Computed values

[ωB97X-D3(BJ)] the gas-phase protolysis Ta(NH2)Cl4 + NH3 → Ta(NH2)2Cl3 + HCl: newly formed Ta–N bond distance in product 1 = 1.97 Å, Mayer bond order between the newly bonded Ta and N atoms in the first product = 1.24, Ta Hirshfeld charge (first product) = 0.67 e, H–Cl internuclear separation for the new bond in the second-listed product = 1.28 Å, Mayer bond order of the new H-Cl bond in the second product = 0.99
[ωB97X-D3(BJ)] the gas-phase ligand exchange Ta((CH3)3CN)(N(CH3)2)3 + AlH(CH3)2 → TaH((CH3)3CN)(N(CH3)2)2 + Al(N(CH3)2)(CH3)2: r(Ta–N) of the reacting bond in the first reactant = 2.00 Å, Mayer bond order of the reacting Ta-N bond in the first reactant = 1.06, net charge on the Ta atom in reactant 1 by Hirshfeld partitioning = 0.67 e, Al–H bond length (reacting bond, second reactant) = 1.59 Å, MBO(Al–H) for the reacting bond in the second reactant = 0.94, Hirshfeld charge of the aluminum atom in the second reactant = 0.55 e
[ωB97X-D3(BJ)] isolated-molecule (gas-phase) reaction Ta(N(CH₃)₂)5 + CH₃OH → Ta(N(CH₃)₂)4(CH₃O) + HN(CH₃)₂: r(Ta–N) of the reacting bond in the first reactant = 2.02 Å, Mayer bond order of the reacting Ta-N bond in the first reactant = 1.10, net charge on the Ta atom in reactant 1 by Hirshfeld partitioning = 0.73 e, H–O bond length (reacting bond, second reactant) = 0.96 Å, MBO(H–O) for the reacting bond in the second reactant = 0.98